Calculated properties

When a Ga atom (bonded to 5 O; 3.84 Å from the defect) at an O vacancy holding one H (charge +1; as H on metal; the missing O was bonded to 3 In and 1 Zn; nearest metals Zn at 1.8 Å, In at 2.1 Å, In at 2.4 Å, In at 2.5 Å and Ga at 3.6 Å) in amorphous InGaZnO4 is calculated with r2SCAN (remark: not checked against measurements; a learned potential made the glass; without the cell's charged background, about 0.2 eV higher per unit of positive charge; with the core hole its sign may differ), the initial-state Ga 1s core-level binding energy shift relative to the Ga average in the defect-free film is 0.27 eV and the ΔE_B(Ga 1s, initial state) with respect to the same site in the defect-free cell is 0.24 eV.